DFT results

formula & space group & system & method & remark & result \\
\hline
4H-SiC & - & Si-site Au, 4H phase, 1×10²⁰ defects/cm³ on Si h sites, -1 charge state, spin moment 2 μB each, excluding scattering by free carriers, isotropic average & HSE06 (partly with r2SCAN force constants) + T-matrix and Boltzmann transport & the same calculation in r2SCAN missed its lab check on dopants that give free carriers; the defect's scattering is probably a little low; leaves out scattering by the defect's spin or reorientation; from a small supercell, whose images affect the defect strongly; the force constants are rough & phonon thermal conductivity at 300 K with mean free paths limited to 20 nm by boundary scattering 23.6 W/(m K); phonon thermal conductivity at 300 K with mean free paths limited to 100 nm by boundary scattering 45.6 W/(m K); phonon thermal conductivity at 300 K with mean free paths limited to 1000 nm by boundary scattering 64.6 W/(m K) \\
wurtzite AlN & P63mc & Zn on Al's site, charge -1, no free-carrier scattering, 1e20 defects/cm³, averaged over directions & PBEsol (partly with r2SCAN force constants) + T-matrix and Boltzmann transport & the same calculation in r2SCAN missed its lab check on dopants that give free carriers; the defect's scattering is probably a little low & phonon thermal conductivity at 300 K with defect-induced force-constant changes but no mass difference 227 W/(m K) \\
α-Al2O3 & R-3c & Sc on Al's site, neutral, 1e20 defects/cm³, averaged over directions & HSE06 (partly with r2SCAN force constants) + T-matrix and Boltzmann transport & the same calculation in r2SCAN missed its lab check & phonon thermal conductivity at 300 K with mean free paths limited to 20 nm by boundary scattering 11.7 W/(m K); phonon thermal conductivity at 300 K with mean free paths limited to 100 nm by boundary scattering 19.0 W/(m K); phonon thermal conductivity at 300 K with mean free paths limited to 1000 nm by boundary scattering 27.9 W/(m K) \\